DFT results

- Ag3CuIn4Te8 (P-4): GGA-PBEsol cell volume per atom 32 Å³ per atom